First-principles data

formula	symmetry	theory	remark	relative energy E_rel vs. the P63/mmc (form 1) polymorph [meV/atom]
NbN (niobium(III) nitride)	P63mc	DFT (LDA)	doubtful: it includes the strain energy of another functional's geometry	291.5